DFT results

Au2 O4 Zn1 (space group I4₁/amd) | DFT-PBEsol | ρ: 8.789 g/cm3 | avg. NN distance rNN: 1.961 Å | lattice parameter along the a axis: 5.829 Å | mean bond length between the Au site and its 4 nearest neighbours: 1.995 Å
Ge1 S1 Se1 (space group P3m1) | PBE+D3(BJ) | ρ: 4.892 g/cm3 | avg. NN distance rNN: 2.480 Å | lattice parameter along the a axis: 3.506 Å | lattice parameter c: 5.855 Å | mean bond length between the Ge site and its 6 nearest neighbours: 2.495 Å; vs measured: Ge1 S1 Se1 (α): density = 4 g/cm³
α-MnS (space group Fm-3m) | DFT-PBE (remark: not the ground state; doubtful) | ρ: 4.401 g/cm3 | avg. NN distance rNN: 2.541 Å | mean bond length between the Mn site and its 6 nearest neighbours: 2.541 Å; vs measured: density = 4.04 g/cm³ (293 K)
Ge1 Si1 (space group P6₃/mmc) | DFT (LDA) | ρ: 4.813 g/cm3 | avg. NN distance rNN: 2.592 Å | lattice parameter along the a axis: 3.728 Å | lattice parameter c: 5.774 Å | shortest interatomic distance involving Si: 2.592 Å
gray tin (Sn) | DFT-PBEsol (remark: doubtful) | ρ: 5.645 g/cm3; vs measured: density = 5.8 g/cm³ (grey, cubic, 298 K)
Al2 B2 W1 (space group Imm2) | DFT-PBEsol | ρ: 6.928 g/cm3 | avg. NN distance rNN: 2.033 Å | lattice parameter along the a axis: 3.184 Å | b-axis lattice constant: 7.119 Å | lattice parameter c: 5.487 Å | mean bond length between the W site and its 4 nearest neighbours: 2.292 Å
Al1 In3 N3 Sb1 (space group Pmm2) | DFT-PBEsol | ρ: 6.232 g/cm3 | avg. NN distance rNN: 2.138 Å | lattice parameter along the a axis: 3.648 Å | b-axis lattice constant: 7.268 Å | lattice parameter c: 5.378 Å | mean bond length between the N site and its 4 nearest neighbours: 2.169 Å
zinc-blende PbTe (space group F-43m) | DFT (LDA) | ρ: 6.121 g/cm3 | avg. NN distance rNN: 3.090 Å | lattice parameter along the a axis: 7.136 Å | mean bond length between the Pb site and its 4 nearest neighbours: 3.090 Å; vs measured: PbTe (Fm-3m): density = 8.16 g/cm³ (300 K)
Ta2TiCN2 (space group Cm) | DFT-PBE | ρ: 10.89 g/cm3 | avg. NN distance rNN: 2.088 Å | lattice parameter along the a axis: 10.36 Å | b-axis lattice constant: 5.828 Å | lattice parameter c: 5.278 Å | β (conventional cell): 120.6 °
Al1 B1 Ga1 P3 (space group P6₃mc) | PBE+D3(BJ) | ρ: 3.530 g/cm3 | avg. NN distance rNN: 2.201 Å | lattice parameter along the a axis: 3.365 Å | lattice parameter c: 19.24 Å | mean bond length between the P site and its 3 nearest neighbours: 2.232 Å
Ge3 O8 Zn5 (space group Cm) | rev-vdW-DF2 | ρ: 5.461 g/cm3 | avg. NN distance rNN: 1.988 Å | lattice parameter along the a axis: 5.696 Å | b-axis lattice constant: 3.406 Å | lattice parameter c: 21.09 Å | β (conventional cell): 90.82 °
Cd3 S1 Te2 (space group I4/mmm) | DFT-PBEsol | ρ: 6.937 g/cm3 | avg. NN distance rNN: 2.778 Å | lattice parameter along the a axis: 4.110 Å | lattice parameter c: 17.70 Å | mean bond length between the Cd site and its 6 nearest neighbours: 2.927 Å
SrBaZr2O6 (space group I-42m) | DFT-PBE | ρ: 5.726 g/cm3 | avg. NN distance rNN: 2.234 Å | lattice parameter along the a axis: 5.883 Å | lattice parameter c: 8.437 Å | mean bond length between the Ba site and its 4 nearest neighbours: 2.800 Å
Ba2HfZrO6 (space group Fm-3m), +1.5% uniaxial strain along [110] | DFT-PBE | ρ: 7.028 g/cm3 | avg. NN distance rNN: 2.277 Å | min. Hf–1NN distance: 2.094 Å | longest Hf bond length in the first coordination shell: 2.110 Å | ⟨ε⊥⟩: -0.359 %
Co1 Ni1 Si1 (space group F-43m) | DFT-PBE | ρ: 6.273 g/cm3 | avg. NN distance rNN: 2.322 Å | lattice parameter along the a axis: 5.364 Å | mean bond length between the Co site and its 4 nearest neighbours: 2.322 Å
Ga2 N6 Sc1 Y3 (space group Cm) | DFT-PBEsol | ρ: 5.048 g/cm3 | avg. NN distance rNN: 2.058 Å | lattice parameter along the a axis: 12.19 Å | b-axis lattice constant: 3.565 Å | lattice parameter c: 8.164 Å | β (conventional cell): 97.09 °
Ca1 Cd1 Mg2 Se4 (space group Cm) | DFT-r2SCAN | ρ: 3.693 g/cm3 | avg. NN distance rNN: 2.613 Å | lattice parameter along the a axis: 16.02 Å | b-axis lattice constant: 4.355 Å | lattice parameter c: 7.511 Å | β (conventional cell): 117.5 °
Ge1 Sn1 (space group R-3m) | DFT-PBE | ρ: 5.291 g/cm3 | avg. NN distance rNN: 2.595 Å | lattice parameter along the a axis: 4.396 Å | lattice parameter c: 21.53 Å | mean bond length between the Sn site and its 4 nearest neighbours: 2.740 Å
CaF2-type PtGa₂ | DFT-PBE (remark: doubtful) | ρ: 10.24 g/cm3
Mo3 S8 W1 (space group P-6m2) | rev-vdW-DF2 | ρ: 5.635 g/cm3 | avg. NN distance rNN: 2.411 Å | lattice parameter along the a axis: 3.168 Å | lattice parameter c: 24.69 Å | mean bond length between the S site and its 3 nearest neighbours: 2.411 Å
Al1 Lu1 Ni1 Re1 (space group F-43m), +2.4% biaxial strain in the (001) plane | DFT-PBEsol | ρ: 11.80 g/cm3 | avg. NN distance rNN: 2.735 Å | min. Al–1NN distance: 2.735 Å | longest Al bond length in the first coordination shell: 2.735 Å | strain perpendicular to the (001) plane: -2.748 %
Ag1 K1 Na4 Sb2 (space group R-3m) | DFT-PBEsol | ρ: 3.449 g/cm3 | avg. NN distance rNN: 3.025 Å | lattice parameter along the a axis: 5.337 Å | lattice parameter c: 28.25 Å | mean bond length between the Ag site and its 2 nearest neighbours: 2.629 Å
I1 N2 Sc1 V2 (space group P-6m2) | DFT-PBE | ρ: 5.856 g/cm3 | avg. NN distance rNN: 2.167 Å | lattice parameter along the a axis: 3.180 Å | lattice parameter c: 9.769 Å | mean bond length between the I site and its 2 nearest neighbours: 2.632 Å
In3 Ni1 (space group Immm) | DFT-PBEsol | ρ: 8.161 g/cm3 | avg. NN distance rNN: 2.688 Å | lattice parameter along the a axis: 2.982 Å | b-axis lattice constant: 4.335 Å | lattice parameter c: 12.69 Å | mean bond length between the Ni site and its 10 nearest neighbours: 2.747 Å